DFT results

compound & system & method & remark & Hf 4f7/2 CLS relative to the substrate component [eV] \\
\hline
bare, unpassivated (001) surface of the monoclinic polymorph of HfO2 & surface Hf atom (bonded to 4 O, and to O of the adsorbate; 0.8 Å below the adsorbate-free surface's top heavy atom) beside reacted iPrOH (split into C3H7O (on Hf) and H (on O)), coverage 0.95 per nm² & HSE06 ΔSCF on r2SCAN+rVV10 geometries & its lab check passed, but had no case like this; the surface is metastable, as it has a lower form; other products may be lower; less sure for a transition metal in a compound & -0.35 \\